First-principles data

Task: estimate the r2SCAN result for substitutional ruthenium on the aluminum site in corundum (Al2O3) (charge -1) (remark: such values missed their lab check).
Answer: initial-state ΔE_B(O 1s) w.r.t. perfect crystal (avg. of 3 atoms at r = 2.1 Å from defect center, lower-valued of 2 site types at this r) -0.75 eV, initial-state O 1s core-level binding energy shift relative to the pristine crystal, averaged over 3 atoms at 2.1 Å from the defect center (higher value of 2 inequivalent site types at that distance) -0.41 eV and O 1s core-electron binding energy shift ΔCEBE referenced to defect-free bulk (initial-state model, mean of 3 atoms at a distance of 3.3 Å from the defect centre) -0.38 eV

Task: estimate the r2SCAN result for a pair made of a silicon-site vacancy and substitutional phosphorus on the silicon site in quartz (SiO2) (No. 154) (charge -3) (remark: such values missed their lab check; an unsure alignment).
Answer: initial-state O 1s core-level binding energy shift relative to the pristine crystal for an atom 5.4 Å from the defect center -0.89 eV and initial-state O 1s core-level binding energy shift relative to the pristine crystal for an atom 6.0 Å from the defect center -3.11 eV

Q: What does r2SCAN give for substitutional lanthanum on the zirconium site in HfZrO4 (No. 7) (polar orthorhombic phase, Hf and Zr in alternate (001) planes, charge -1) (remark: such values missed their lab check)?
A: The initial-state O 1s core-level binding energy shift relative to the pristine crystal for an atom 2.2 Å from the defect center is -0.49 eV, the initial-state O 1s core-level binding energy shift relative to the pristine crystal for an atom 2.3 Å from the defect center is -0.37 eV, the initial-state O 1s core-level binding-energy shift relative to the perfect crystal, averaged over 2 atoms 2.4 Å from the defect center (3rd highest value among 3 site types at that distance) is -0.42 eV, the oxygen 1s initial-state chemical shift in binding energy, referenced to the perfect lattice, for the atom with the 2nd highest value among 3 distinct kinds lying 2.4 Å from the centre of the defect is -0.37 eV, the initial-state O 1s BE shift vs. pristine bulk (one atom at 2.4 Å from the defect center, highest-valued of 3 distinct environments there) is -0.28 eV and the initial-state O 1s core-level binding energy shift relative to the pristine crystal for an atom 2.5 Å from the defect center is -0.34 eV.

Q: What does r2SCAN give for F on O's site next to N on O's site in anatase TiO2 (I41/amd) (charge 0) (remark: such values missed their lab check)?
A: The O 1s core-electron binding energy shift ΔCEBE referenced to defect-free bulk (initial-state model, mean of 2 atoms at a distance of 2.6 Å from the defect centre) is -0.04 eV, the O 1s core-electron binding energy shift ΔCEBE referenced to defect-free bulk (initial-state model, mean of 2 atoms at a distance of 2.7 Å from the defect centre) is 0.01 eV, the initial-state O 1s core-level binding energy shift relative to the pristine crystal for an atom 2.9 Å from the defect center is 0.01 eV, the initial-state O 1s core-level binding energy shift relative to the pristine crystal for an atom 3.0 Å from the defect center is 0.17 eV, the initial-state O 1s core-level binding energy shift relative to the pristine crystal for an atom 3.3 Å from the defect center is -0.14 eV and the initial-state O 1s core-level binding energy shift relative to the pristine crystal for an atom 3.4 Å from the defect center is 0.16 eV.

Task: estimate the r2SCAN result for a pair made of a hydrogen interstitial and substitutional sulfur on the oxygen site in monoclinic HfO2 (No. 14) (charge +1, on the O site with 3 Hf at 2.04 to 2.14 Å) (remark: such values missed their lab check).
Answer: oxygen 1s initial-state core-level shift (CLS) in binding energy with respect to the pristine crystal, for the one atom with the lower value among 2 inequivalent types 3.8 Å from the center of the defect 0.20 eV, O 1s BE(defective) − BE(pristine), initial state only, single atom, higher-valued of 2 kinds of site at 3.8 Å from the defect centre 0.45 eV, initial-state O 1s core-level binding energy shift relative to the pristine crystal for an atom 4.0 Å from the defect center 0.17 eV, initial-state O 1s core-level binding energy shift relative to the pristine crystal for an atom 4.1 Å from the defect center -0.03 eV, initial-state O 1s core-level binding energy shift relative to the pristine crystal for an atom 4.4 Å from the defect center 0.34 eV and initial-state O 1s core-level binding energy shift relative to the pristine crystal for an atom 6.1 Å from the defect center 0.39 eV

Task: estimate the r2SCAN result for an indium-on-gallium antisite in InGaZnO4 (No. 10) (Ga and Zn ordered in rows, charge 0) (remark: such values missed their lab check).
Answer: initial-state ΔE_B(O 1s) w.r.t. perfect crystal (avg. of 3 atoms at r = 2.1 Å from defect center, lower-valued of 2 site types at this r) -0.05 eV, O 1s BE(defective) − BE(pristine), initial state only, single atom, higher-valued of 2 kinds of site at 2.1 Å from the defect centre 0.11 eV, initial-state O 1s core-level binding energy shift relative to the pristine crystal for an atom 2.2 Å from the defect center 0.09 eV, O 1s core-electron binding energy shift ΔCEBE referenced to defect-free bulk (initial-state model, mean of 4 atoms at a distance of 4.0 Å from the defect centre) -0.11 eV and initial-state O 1s core-level binding energy shift relative to the pristine crystal for an atom 4.1 Å from the defect center -0.09 eV

Q: What does r2SCAN give for a pair made of the oxygen self-interstitial and the oxygen self-interstitial in bixbyite Y2O3 (charge -2) (remark: such values missed their lab check)?
A: The initial-state O 1s core-level binding energy shift relative to the pristine crystal for an atom 4.7 Å from the defect center is -0.73 eV, the oxygen 1s initial-state core-level shift (CLS) in binding energy with respect to the pristine crystal, for the one atom with the lower value among 2 inequivalent types 4.9 Å from the center of the defect is -0.83 eV and the O 1s BE(defective) − BE(pristine), initial state only, single atom, higher-valued of 2 kinds of site at 4.9 Å from the defect centre is -0.74 eV.

Q: What does r2SCAN give for the oxygen self-interstitial in monoclinic ZrO2 (No. 14) (charge -2) (remark: such values missed their lab check)?
A: The initial-state O 1s core-level binding energy shift relative to the pristine crystal for an atom 2.7 Å from the defect center is -0.25 eV, the oxygen 1s initial-state core-level shift (CLS) in binding energy with respect to the pristine crystal, for the one atom with the lower value among 2 inequivalent types 3.0 Å from the center of the defect is -0.35 eV, the O 1s BE(defective) − BE(pristine), initial state only, single atom, higher-valued of 2 kinds of site at 3.0 Å from the defect centre is -0.29 eV, the initial-state O 1s core-level binding energy shift relative to the pristine crystal for an atom 3.1 Å from the defect center is -0.24 eV, the initial-state O 1s core-level binding energy shift relative to the pristine crystal for an atom 4.2 Å from the defect center is -0.47 eV and the initial-state O 1s core-level binding energy shift relative to the pristine crystal for an atom 4.5 Å from the defect center is -0.58 eV.

Task: estimate the r2SCAN result for S on O's site next to a vacancy of Zn in wurtzite ZnO (P63mc) (charge -2) (remark: such values missed their lab check).
Answer: O 1s core-electron binding energy shift ΔCEBE referenced to defect-free bulk (initial-state model, mean of 2 atoms at a distance of 2.6 Å from the defect centre) -1.90 eV, initial-state O 1s core-level binding energy shift relative to the pristine crystal for an atom 2.8 Å from the defect center -1.73 eV and initial-state O 1s core-level binding energy shift relative to the pristine crystal for an atom 5.0 Å from the defect center -0.96 eV